[HSE] La2ZrO5 [No. 62]: formation energy = -3.59 eV per atom